Formula & Symmetry & Theory & Mean atomic volume [Å³ per atom] \\
\hline
Na2PbUBr8 (sodium lead uranium bromide) & P2/m & r²SCAN+U & 34.9 \\
La2MgFeO6 (lanthanum magnesium iron oxide) & C2/m & r²SCAN+U & 12.0 \\
La-Y compound LaY8 & Fmm2 & r²SCAN & 34.3 \\
Zr-Co-Zn compound Zr2Co2Zn & Immm & r²SCAN & 15.8 \\
Rb2Pb2Te2Se & C2/m & r²SCAN+rVV10 & 42.0 \\
Mg3Ir2ZnSi2 & P3m1 & r²SCAN & 16.0 \\
Na3SbTe3 & P213 & r²SCAN+rVV10 & 30.9 \\
LiAlP2Se6 & C2 & r²SCAN+rVV10 & 23.1 \\
Sr-Pt-Al compound Sr3Pt4Al4 & Cmcm & r²SCAN & 22.3 \\
Ca2Pt4SnSb3 (calcium platinum tin antimonide) & P-4m2 & r²SCAN & 22.5 \\
H8O8PtSr2 & P21/c & r²SCAN & 9.5 \\
ordered HgSb0.5P0.5 & R3m & r²SCAN+rVV10 & 24.2 \\
Ba3Ca2Sb4 & C2/m & r²SCAN+rVV10 & 38.3 \\
Ta4WC5 (tantalum tungsten carbide) & R-3m & r²SCAN & 10.9 \\
CaCoF4 (calcium cobalt fluoride) & I41/a & r²SCAN+U & 12.5 \\
Hf-Pd-Zn compound Hf2Pd2Zn3 & C2/m & r²SCAN & 16.5 \\